Calculated properties

[GGA-PBE] wurtzite InSb (P63mc): lowest optical phonon at the zone centre (negative if imaginary) = 29.28 cm⁻¹
[optB88-vdW] MoP (P-6m2), +2.4% biaxial strain in the (0001) plane: lowest optical phonon at the zone centre (negative if imaginary) = 357.6 cm⁻¹